{"formula": "half-Heusler HfPtGe", "xc": "r²SCAN", "volume [Å³/atom]": 19.2}